Formula	Symmetry	System	Theory	Remark	Mean electron mass [electron masses]
HgMg2Te3	P3m1	-	mBJ	-	0.14
InGaAl8As10	Cm	(100)-plane biaxial strain: +2%, cell clamped out of plane	GGA-PBE	-	0.07
BaSrTi2O6	R3m	(0001)-plane biaxial strain: -2.4%, cell clamped out of plane	GGA-PBE	-	0.77
Ge2InSbTe5	Cm	-	TASK	doubtful	0.34
Sc2GeHfO7	Cm	-	GGA-PBE	-	1.64
Cs2LiSbI6	Fm-3m	-	LDA	-	0.33
Na2La2Si3O10	I4/mmm	-2.4% biaxial strain in the (001) plane	GGA-PBE	-	1.20
CdZn2Al2O6	R3m	-	GGA-PBEsol	-	0.27
Pb2HfTiO6	P4/mmm	-	GGA-PBEsol	doubtful: the differences between the cells may be largely numerical noise or rounding	0.73
CsAlSeTe	Fmmm	[010] axis strained by +3%, remaining dimensions unchanged	GGA-PBE	doubtful	0.47
Cd5S2SeTe2	R3m	-	r2SCAN+D3(BJ)	-	0.10
AlBN2	P3m1	-3% uniaxial strain along [11-20]	PBEsol+D3(BJ)	-	0.49
TlI	-	freestanding sheet, in-plane strain: +2%, biaxial	GGA-PBEsol	-	0.24
orthorhombic GeS	Pnma	+2% biaxial strain in the (100) plane	GGA-PBEsol	doubtful	0.30
SnGe3O8	C2/m	+0.5% uniaxial strain along [001]	RPBE	-	0.24
Cs2AgBiCl6 double perovskite	Fm-3m	-2.4% biaxial strain in the (111) plane	GGA-PBE	-	0.37
Al2ScN3	P3m1	-	vdW-DF2	-	0.82
Bi5Sb3Se12	Pm	sheared by +5.4% between the [100] and [010] axes	r2SCAN+D3(BJ)	-	0.35
Sn3SiO8	R-3	-	vdW-DF-cx	-	0.13
La5YO9	R3	-	LDA	-	1.20
ordered Hf0.25Ti0.75O2	Cmmm	-	GFN1-xTB (tight binding)	doubtful	1.40
Sc2InGaO6	R3	-	LDA	-	0.48
Pb2TiSnO6	P4mm	-1.2% uniaxial strain along [001]	LDA	-	0.48
GaAl2P3	P3m1	-0.5% biaxial strain parallel to (11-20)	GGA-PBEsol	doubtful	0.34